First-principles data

Within DFT-r2SCAN, the Rh2In2Sn (10-10) surface (P-3m1) (t_film = 3.8 Å) is found to have an avg. NN distance rNN of 2.630 Å, a vertical distance between the film's topmost and bottommost nuclei of 2.776 Å and a minimum atomic pair distance r_min of 2.608 Å.
Within DFT-r2SCAN, the Pd6AuIn8 (11-20) surface (R-3) (t_film = 7.8 Å) is found to have an avg. NN distance rNN of 2.682 Å, a vertical distance between the film's topmost and bottommost nuclei of 6.612 Å and a minimum atomic pair distance r_min of 2.607 Å.
Within DFT-r2SCAN, the HfAu5 (010) surface (Cmmm) (t_film = 6.0 Å) is found to have an avg. NN distance rNN of 2.826 Å, a vertical distance between the film's topmost and bottommost nuclei of 3.940 Å and a minimum atomic pair distance r_min of 2.817 Å.
Within rVV10, a two-dimensional structure of SnPt3S4Se4 (Cm) (1 monolayer) is found to have an avg. NN distance rNN of 2.486 Å, an out-of-plane distance between the outermost atoms of 3.036 Å, a cell length a of 3.714 Å and a unit-cell parameter b of 12.80 Å.
Within DFT-PBEsol, a (11-20) slab of PdNi (thickness ≈ 8 Å, Pt substituted for the outermost Pd) is found to have an avg. NN distance rNN of 2.432 Å, an out-of-plane distance between the outermost atoms of 6.666 Å and a minimum distance d_min from a substitution site to any atom in the rest of the slab of 2.497 Å.
Within DFT-HSE06, the SrCa2Te3 (001) surface (Immm) (t_film = 20.4 Å) is found to have an avg. NN distance rNN of 3.175 Å, a vertical distance between the film's topmost and bottommost nuclei of 18.64 Å and a minimum atomic pair distance r_min of 3.081 Å.
the Pt3Ni7 (110) surface (Pmm2) (t_film = 8.4 Å) was studied in DFT-r2SCAN, where its avg. NN distance rNN equals 2.477 Å, its vertical distance between the film's topmost and bottommost nuclei equals 6.522 Å and its minimum atomic pair distance r_min equals 2.404 Å.
Within DFT-r2SCAN, the (010) surface of HgZn2O3 (Fdd2) (5.1 Å film) is found to have an avg. NN distance rNN of 1.883 Å, a vertical distance between the film's topmost and bottommost nuclei of 3.689 Å and a minimum atomic pair distance r_min of 1.840 Å.
Within HSE06+D3, a two-dimensional structure of InGa3Se4 (P2/m) (1 monolayer) is found to have an avg. NN distance rNN of 2.480 Å, an out-of-plane distance between the outermost atoms of 5.039 Å, a cell length a of 3.819 Å and a unit-cell parameter b of 6.630 Å.
Within DFT-PBEsol, the β-Co (111) surface (t_film = 4.0 Å) is found to have an avg. NN distance rNN of 2.359 Å, a vertical distance between the film's topmost and bottommost nuclei of 1.890 Å and a minimum atomic pair distance r_min of 2.359 Å.
The (11-20) surface of CdInSbSe (R3m) (13.4 Å film) was studied in DFT-HSE06, where its avg. NN distance rNN equals 2.684 Å, its vertical distance between the film's topmost and bottommost nuclei equals 12.24 Å and its minimum atomic pair distance r_min equals 2.594 Å.
Within DFT-HSE06, the (100) surface of Zn2SnSiAs4 (I-42m) (14.2 Å film) is found to have an avg. NN distance rNN of 2.431 Å, a vertical distance between the film's topmost and bottommost nuclei of 14.30 Å and a minimum atomic pair distance r_min of 2.374 Å.
The (001) surface of Cr4Ni (Fmmm) (9.9 Å film) was studied in DFT-r2SCAN, where its avg. NN distance rNN equals 2.403 Å, its vertical distance between the film's topmost and bottommost nuclei equals 7.752 Å and its minimum atomic pair distance r_min equals 2.398 Å.
the Ti4FeNi (110) surface (P4/mmm) (t_film = 8.4 Å) was studied in DFT-r2SCAN, where its avg. NN distance rNN equals 2.442 Å, its vertical distance between the film's topmost and bottommost nuclei equals 6.241 Å and its minimum atomic pair distance r_min equals 2.409 Å.
Within DFT-PBEsol, the CrCo3 (0001) surface (P63/mmc) (t_film = 5.9 Å) (remark: doubtful) is found to have an avg. NN distance rNN of 2.384 Å, a vertical distance between the film's topmost and bottommost nuclei of 3.856 Å and a minimum atomic pair distance r_min of 2.383 Å.
Within DFT-r2SCAN, the (100) surface of TiPtSi2 (Pmn21) (4.0 Å film) is found to have an avg. NN distance rNN of 2.446 Å, a vertical distance between the film's topmost and bottommost nuclei of 2.282 Å and a minimum atomic pair distance r_min of 2.408 Å.
Within DFT-r2SCAN, the V2RhC (11-20) surface (R3m) (t_film = 4.3 Å) is found to have an avg. NN distance rNN of 2.070 Å, a vertical distance between the film's topmost and bottommost nuclei of 2.917 Å and a minimum atomic pair distance r_min of 1.939 Å.
the Hf4CuGa (101) surface (P4/mcc) (t_film = 4.0 Å) was studied in DFT-r2SCAN, where its avg. NN distance rNN equals 2.688 Å, its vertical distance between the film's topmost and bottommost nuclei equals 2.527 Å and its minimum atomic pair distance r_min equals 2.520 Å.
Within DFT-r2SCAN, the (10-11) surface of BaGa2Ge2 (P-3m1) (10.0 Å film) is found to have an avg. NN distance rNN of 2.654 Å, a vertical distance between the film's topmost and bottommost nuclei of 7.573 Å and a minimum atomic pair distance r_min of 2.415 Å.
the SmAu2Si2 (100) surface (I4/mmm) (t_film = 6.4 Å) was studied in DFT-PBEsol, where its avg. NN distance rNN equals 2.582 Å, its vertical distance between the film's topmost and bottommost nuclei equals 4.567 Å and its minimum atomic pair distance r_min equals 2.373 Å.
The (11-20) surface of Sn2Ge3C (P3m1) (5.9 Å film) was studied in DFT-r2SCAN, where its avg. NN distance rNN equals 2.263 Å, its vertical distance between the film's topmost and bottommost nuclei equals 5.235 Å and its minimum atomic pair distance r_min equals 1.476 Å.
the Fe3Ge (110) surface (Fm-3m) (t_film = 4.0 Å) was studied in DFT-r2SCAN, where its avg. NN distance rNN equals 2.421 Å, its vertical distance between the film's topmost and bottommost nuclei equals 2.624 Å and its minimum atomic pair distance r_min equals 2.396 Å.
A (0001) slab of V (thickness ≈ 11 Å, Mn substituted for the outermost V) was studied in DFT-PBEsol, where its avg. NN distance rNN equals 2.381 Å, its out-of-plane distance between the outermost atoms equals 9.309 Å and its minimum distance d_min from a substitution site to any atom in the rest of the slab equals 2.113 Å.
Within DFT-PBEsol, a (10-10) film of HfRhAs (about 11 Å thick (on the ordered crystal's own axes), with Cr for the outermost Hf) is found to have an avg. NN distance rNN of 2.524 Å, an out-of-plane distance between the outermost atoms of 9.820 Å and a minimum distance d_min from a substitution site to any atom in the rest of the slab of 2.471 Å.
the monoclinic LaNbO4 (110) surface (t_film = 9.8 Å) was studied in DFT-HSE06, where its avg. NN distance rNN equals 1.935 Å, its vertical distance between the film's topmost and bottommost nuclei equals 8.856 Å and its minimum atomic pair distance r_min equals 1.816 Å.
The (010) surface of In2GaAlS6 (C2/c) (7.8 Å film) was studied in DFT-HSE06, where its avg. NN distance rNN equals 2.329 Å, its vertical distance between the film's topmost and bottommost nuclei equals 5.479 Å and its minimum atomic pair distance r_min equals 2.253 Å.
The (10-10) surface of YAgSn (P63mc) (4.0 Å film) was studied in DFT-r2SCAN, where its avg. NN distance rNN equals 2.862 Å, its vertical distance between the film's topmost and bottommost nuclei equals 2.709 Å and its minimum atomic pair distance r_min equals 2.726 Å.
Within DFT-HSE06, the Pb3CdSeTe3 (010) surface (Cm) (t_film = 8.8 Å) is found to have an avg. NN distance rNN of 2.869 Å, a vertical distance between the film's topmost and bottommost nuclei of 7.573 Å and a minimum atomic pair distance r_min of 2.683 Å.
Within DFT-HSE06, the CuMoO4-III (001) surface (t_film = 17.4 Å) (remark: not the ground state) is found to have an avg. NN distance rNN of 1.825 Å, a vertical distance between the film's topmost and bottommost nuclei of 15.88 Å and a minimum atomic pair distance r_min of 1.732 Å.
Within DFT-r2SCAN, the HfTi2C3 (110) surface (I4/mmm) (t_film = 13.3 Å) is found to have an avg. NN distance rNN of 2.143 Å, a vertical distance between the film's topmost and bottommost nuclei of 11.28 Å and a minimum atomic pair distance r_min of 2.081 Å.
Within DFT-r2SCAN, the (110) surface of TiVMoCo (P4mm) (8.5 Å film) is found to have an avg. NN distance rNN of 2.441 Å, a vertical distance between the film's topmost and bottommost nuclei of 6.462 Å and a minimum atomic pair distance r_min of 2.310 Å.
the VCu2 (001) surface (I4/mmm) (t_film = 11.3 Å) was studied in DFT-r2SCAN, where its avg. NN distance rNN equals 2.518 Å, its vertical distance between the film's topmost and bottommost nuclei equals 9.429 Å and its minimum atomic pair distance r_min equals 2.518 Å.